Computed values

rhombohedral LaFeO3 (space group R-3c) by r2SCAN -> net moment 1.0 μB per atom [measured: LaFeO3 (orthorhombic perovskite, Pnma): saturation moment per atom = 0.0088 μB (single crystal, in a saturating field, weak ferromagnetic moment of canted antiferromagnet, bulk)]
Ta5Co (space group P2/m) by LDA -> net moment 0.1 μB per atom
Mn3MoRu2 (space group P4/mmm) by PBEsol (remark: doubtful) -> net moment 1.2 μB per atom
TiIrCoAl (space group F-43m), under 8 GPa pressure by r2SCAN+rVV10 -> net moment 0.2 μB per atom
Nd3SiN (space group Pm-3m) by PBEsol+U+SOC -> net moment 1.9 μB per atom
FeGeO3 (space group Pmma), with the lattice vectors of CuGeO3 by HSE06 -> net moment 0.8 μB per atom
NiAl2S4 (space group C2/m) by rVV10 -> net moment 0.0 μB per atom
CoZn (space group Pm-3m) by PBEsol (remark: doubtful) -> net moment 0.3 μB per atom
TiCu2Ni2 (space group I4/mmm), with the lattice vectors of TiCu2Al2 by r2SCAN -> net moment 0.5 μB per atom
Fe6AlGe (space group P4/mmm) by PBEsol -> net moment 1.7 μB per atom
VClBr3 (space group Pmn21), under 3 GPa pressure by HSE06+D3(BJ) -> net moment 0.2 μB per atom
Co3PtN (space group Pm-3m), (001) biaxial strain, ε = -1% by PBEsol -> net moment 1.0 μB per atom
Hf2Mn2Al3 (space group P6/mmm) by r2SCAN+SOC (remark: not the ground state) -> net moment 0.9 μB per atom
VGaF3 (space group Pm-3m) by PBEsol -> net moment 0.0 μB per atom
Ba3NiO4 (space group R-3c), +1.2% strain applied along the [11-20] axis by r2SCAN -> net moment 0.2 μB per atom
YNiMnZn (space group R3m) by vdW-DF-C09 -> net moment 0.8 μB per atom
FeGa (space group Pm-3m), with the lattice vectors of FeAl by HSE06 -> net moment 1.2 μB per atom
CrRh4 (space group I4/m), +1% uniaxial strain along [100] by r2SCAN -> net moment 0.3 μB per atom
Co3Ni (space group Pm-3m) by r2SCAN -> net moment 1.6 μB per atom
NbReS3Se (space group P3m1) by SCAN+rVV10 (remark: doubtful: the cell isn't fully relaxed) -> net moment 0.0 μB per atom
CaNi4O8 (space group R-3m), -1.5% strain applied along the [0001] axis by HISS -> net moment 0.2 μB per atom
ordered Ti1.5Hf0.5Cu (space group P4/mmm), with the lattice vectors of Sc3HfCu2 by HSE06 -> net moment 0.3 μB per atom
CrPtS2 (space group R-3m) by HSE06 (remark: doubtful: it relaxed to a cell whose proportions differ from the given one's by over 8%) -> net moment 0.7 μB per atom
CaMnCr4Se8 (space group F-43m), -0.5% strain applied along the [111] axis by LDA -> net moment 1.2 μB per atom
ordered Cu2FeSi0.5Ge0.5S4 (space group Pm) by PBEsol+SOC -> net moment 0.5 μB per atom
Gd3Pd2Rh4In3 (space group Imm2) by PBEsol -> net moment 1.8 μB per atom
stannite-type CuMn2InSe4, (001) biaxial strain, ε = -0.75% by LDA -> net moment 0.0 μB per atom
Au3Co2NiO6 (space group C2/m) by r2SCAN+rVV10 (remark: not the ground state) -> net moment 0.1 μB per atom
VSeBr (space group P21/m), under 2 GPa pressure by HSE06+D3 -> net moment 0.7 μB per atom
InMnGaF6 (space group P312) by mTASK -> net moment 0.6 μB per atom
Rh2Cu3 (space group I4/mmm), under 8 GPa pressure by TASK (remark: doubtful) -> net moment 0.3 μB per atom
GdTeSe2O (space group P4/nmm) by HSE06 -> net moment 1.4 μB per atom